DFT results

* CeRuH5 [Immm]: DFT-r2SCAN magnetic moment 0.01 μB/atom